Task: estimate the DFT-r2SCAN result for the lead ruthenium titanium oxide Pb2RuTiO6 in I4/m, #87 (on the lattice of Pb2RuSnO6).
Answer: net moment 0.20 μB/atom

Task: estimate the DFT-PBEsol result for NiVAs2 in Pmn21.
Answer: net moment 0.20 μB/atom